Calculated properties

Compound, Symmetry, Theory, Minimum distance from O to its nearest neighbors [Å], Longest O bond length in the first coordination shell [Å]
CaO₆Sr₅, "C2/m, monoclinic", HSE06 hybrid DFT, 2.485, 2.628
BiNbO₄, "C2/c, monoclinic", HSE06 hybrid DFT, 1.864, 1.919
FeOSe, "P2₁/c, monoclinic", HSE06 hybrid DFT, 1.845, 2.142
LiCrO2, C2/m, DFT (PBEsol), 1.983, 2.119